Simulation summary

Crystal & Space group & Case & Theory & Remark & Result \\
\hline
B$_{4}$Ba$_{2}$Se$_{13}$ & P2$_{1}$/c, monoclinic & boron vacancy, Wyckoff position 4e at (0.48, 0.73, 0.4) & r²SCAN with HSE06 band edges & further charges may be stable & unpaired-electron count n$_{unp}$ at a net charge of +1 0.00; unpaired-electron count n$_{unp}$ at a net charge of 0 1; unpaired-electron count n$_{unp}$ at a net charge of -1 0.00; unpaired-electron count n$_{unp}$ at a net charge of -2 1 \\
HgMg$_{2}$S$_{4}$Zn & I$\bar{4}$2m, tetragonal & aluminum atom occupying a zinc lattice site, at the defect's most favorable μ limit & r²SCAN with HSE06 band edges & further charges may be stable & defect formation energy with E$_{F}$ halfway between the VBM and CBM -0.35 eV \\